Computed values

silicon, interstitial Tc, in its lowest form at each charge by HSE06 hybrid DFT (remark: a charge isn't stable at this strain) => strain-induced change in formation energy of the defect in charge state -1 with the Fermi level at the valence band maximum, most favourable orientation, (001) biaxial strain of +2% -182 meV